Compound, Symmetry, System, Theory, Remark, Result
Cu2MnHfS4, I-42m, -, DFT-PBEsol, not the ground state, volume 19 Å^3/atom
In2TeS, R-3m, pressurized to 1.5 GPa, DFT-PBEsol, -, electronic DOS in a window of about ±0.2 eV centered on the Fermi energy 0.497 states/eV per atom; mean carrier speed at the Fermi energy 7.180 10⁵ m/s
wurtzite AlAs, -, (10-10) plane strained biaxially by +3.6%, PET-OMat-S (machine-learned potential), -, strain energy Es 25.89 meV atom⁻¹; mean in-plane stress σ∥ (positive = tensile) 4.590 GPa
Ba2MnAlO5, Imma, -, DFT-r2SCAN, -, "computed lowest unoccupied minus highest occupied band energy on the Brillouin-zone sampling grid (can exceed the band gap, 0 if smaller than 0.1 eV) 0.00 eV"